Simulation summary

| Crystal | Space group | System | Functional | Remark | Heat of formation [eV/atom] |
|---|---|---|---|---|---|
| ordered Hg0.5Zn0.5Se | P3m1 | 38% unlike-species pairs, P3m1 ordering | PET-OMAD-S+D3(BJ) (machine-learned potential) | - | -0.34 |
| PrDy2CrS6 | Cmc2_1 | - | PBE | - | -1.93 |
| ZrTaGe2 | Immm | - | PW91 | doubtful: it includes the strain energy of another functional's geometry | -0.32 |
| AgMnSi | F-43m | - | SevenNet-l3i5 (machine-learned potential) | - | 0.30 |